Simulation summary

According to GGA-PBEsol, orthorhombic TaVN2 in Imm2, no. 44 (remark: doubtful: it includes the strain energy of another functional's geometry) has a formation energy per atom of -1.56 eV per atom.
According to r2SCAN meta-GGA, rhombohedral CaSiGe in R3m, no. 160 has a formation energy per atom of -0.48 eV per atom.
At the PET-OMAD-S (machine-learned potential) level, orthorhombic TiNbSi4 in F222, no. 22 shows a formation energy per atom of -0.67 eV per atom.
According to PET-OMat-S (machine-learned potential), orthorhombic ordered Hf0.125Zr0.125Ti0.75Si in Cmmm, no. 65 has a formation energy per atom of -0.51 eV per atom.